Calculated properties

v2-sregTM run on MgZn3S2Te2 in R3m finished: me* = 0.17 m0
DFT-PBEsol run on CsBa2TaO5 in Immm (remark: doubtful: two programs disagree under PBEsol) finished: εs = 35
DFT-PBEsol run on LaCoSi in P4/nmm, at the lattice parameters of YCoSi finished: ⟨dNN⟩ = 2.498 angstrom, mean distance between the lanthanum site and the 8 closest atoms = 2.967 angstrom
DFT-r2SCAN run on K2Na2STe in P4mm finished: volume per atom = 30 Å³/atom
HSE06+BSE run on Al3PO7 in R3m finished: exciton binding energy (lowest direct state) = 0.652 eV, real part of the complex refractive index at 589 nm with excitonic effects = 1.711
r2SCAN+rVV10 run on RuGe in P6/mmm finished: volume per atom = 16 Å³/atom
DFT-PBEsol run on AuCu5 in P-62m finished: bulk resistivity at room temperature = 3 μΩ·cm
DFT-r2SCAN run on LiZn2InO4 in I-42m finished: density = 5.339 g/cc, ⟨dNN⟩ = 1.988 angstrom, unit cell dimension a = 4.577 angstrom, length of lattice vector c = 9.399 angstrom, mean distance between the indium site and the 4 closest atoms = 2.066 angstrom